Calculated properties

## α-cristobalite SiO₂(101) surface with 4.9 single silanol groups per nm², band of the umbrella of CH3 bonded to Si (3 modes per cell) at the reacting site before the step O-SiMe3* + SiH(NMe2)3 → O-SiH(NMe2)2* + SiMe3(NMe2) (earlier: SiMe3(NMe2) binds at O-H and loses NMe2 as HNMe2), 1.6 nm² supercell
DFT (PBEsol) results
remark: such values missed their lab check in r2SCAN+rVV10
harmonic wavenumber (intensity-weighted mean): 1216 cm-1

## zinc-blende ZnS, S-on-Zn antisite, charge +2, Cs symmetry, local vibrational mode: the highest of 3 found about its light atoms, mainly a stretch of S-S
HSE06 at r2SCAN's lattice results
remark: the structure may be metastable in r2SCAN; the ground state's spin is unsure; the defect has a further local mode, which wasn't calculated
harmonic wavenumber (64-site cell, one k-point): 539 cm-1

## amorphous InGaZnO₄ with a surface OH density of 6.9 nm⁻², band of the antisymmetric deformation of CH3 bonded to C (6 modes per cell) at the reacting site after the step O-H* + Si(OEt)4 → O-Si(OEt)3* + EtOH, 1.2 nm² supercell
DFT (PBEsol) results
remark: such values missed their lab check in r2SCAN+rVV10; one small patch, and a learned potential made the glass; the product may have lower forms
harmonic wavenumber (intensity-weighted mean): 1411 cm-1

## amorphous Si3N4 with 4.3 NH2 and 4.3 NH per nm², band of the symmetric N-H stretch of weakly hydrogen-bonded NH2 bonded to Hf and Si (mixed with the symmetric N-H stretch of weakly hydrogen-bonded NH2 bonded to Si; one mode per cell) at the reacting site after the step N-H* + HfCl4 → N-HfCl3* + HCl, 1.2 nm² cell
rev-vdW-DF2 results
remark: such values missed their lab check in r2SCAN+rVV10; one small patch, and a learned potential made the glass; the product may have lower forms
harmonic wavenumber: 3350 cm-1

## Ru(0001), with a quarter layer of O in hcp hollows (2×2), band of the C-C stretch of CH bonded to two C and Ru (mixed with the bend of CH bonded to two C and Ru; the highest in wavenumber of 3 such; 3 modes per cell) at the reacting site after the step RuCp2 → C10H9Ru* + H* (RuCp2 dissociates at a C-H bond of a ring), 1.0 nm² cell
r2SCAN+rVV10 results
remark: such values missed their lab check in r2SCAN+rVV10; the product may have lower forms
harmonic wavenumber (intensity-weighted mean): 1385 cm-1
harmonic wavenumber with D in place of H: 1328 cm-1

## unpassivated Si(100) reconstructed into asymmetric dimers with p(2×2) periodicity, band of the C-C stretch of CH3 bonded to C (mixed with the N-C stretch of CH2 bonded to C and N; N-C stretch of CH3 bonded to N; the 2nd highest in wavenumber of 3 such; one mode per cell) at the reacting site after the step Hf(NEtMe)4 → Hf(NEtMe)3* + NEtMe*, 1.2 nm² supercell
rev-vdW-DF2 results
remark: the product may have lower forms
harmonic wavenumber: 978 cm-1

## wurtzite GaN (P6₃mc), Al–N defect pair (Al_Ga–Nᵢ), charge +3, C3v symmetry, local vibrational mode: the 2nd highest of 6, 2-fold degenerate
RPBE at r2SCAN's lattice results
remark: may lie within the host's longitudinal optical band
harmonic wavenumber (72-site cell, one k-point): 773 cm-1

## hydroxylated α-Al2O3(0001), with 15.3 bridging OH per nm², band of the twist of CH2 bonded to two C (mixed with the rock of CH3 bonded to C; one mode per cell) at the reacting site after the step O-H* + Ru(EtCp)2 → O-Ru(EtCp)* + EtCpH, 1.4 nm² cell
rev-vdW-DF2 results
remark: such values missed their lab check in r2SCAN+rVV10; the product may have lower forms
harmonic wavenumber: 1238 cm-1